DFT results

Zr3TiSb2As2 (P3m1) by r2SCAN meta-GGA => elastic constant C11 166 GPa, elastic constant C12 74.9 GPa, elastic constant C13 87.9 GPa, elastic constant C33 184 GPa, elastic constant C44 106 GPa, elastic constant C14 2.8 GPa
Zn2GeSe4 (I-42m) by r2SCAN meta-GGA => elastic constant C11 61.0 GPa, elastic constant C12 22.3 GPa, elastic constant C13 35.2 GPa, elastic constant C33 62.7 GPa, elastic constant C44 36.3 GPa, elastic constant C66 27.2 GPa
Zn6GaAl5 (Cmmm) by r2SCAN meta-GGA => elastic constant C44 13.0 GPa, elastic constant C55 13.5 GPa, elastic constant C66 22.5 GPa
BaLa2Ni (R3m) by r2SCAN meta-GGA (remark: elastically unstable) => elastic constant C11 23.0 GPa, elastic constant C12 28.6 GPa, elastic constant C13 12.3 GPa, elastic constant C33 26.2 GPa, elastic constant C44 6.0 GPa, elastic constant C14 0.5 GPa